Calculated properties

PBE0-D3(BJ)//ωB97X-D3(BJ) predicts that the gas-phase dissociative electron attachment e⁻ + ZrCl4(SMe2) → ZrCl3(SMe2)⁻ + Cl (remark: not checked against measurements; a ground state's spin is unsure) has a thermochemical onset at 0 K of 3.70 eV.
PBEsol on rescaled r2SCAN geometries (VASP) predicts that Cd substituting for Ga at an extrinsic stacking fault (ESF) on (111) in cubic GaAs in F-43m, #216 (q = -1) (remark: not checked against measurements; uncertain by about 0.005 eV from the potential step across the fault) has a dopant segregation energy at the site closest to the fault plane, taken from the side of the polar fault with the lower dopant energy, negative values meaning segregation is favored of 0.006 eV and a dopant segregation energy at the most favorable site near the fault, taken from the side of the polar fault with the lower dopant energy, negative values meaning segregation is favored of -0.017 eV.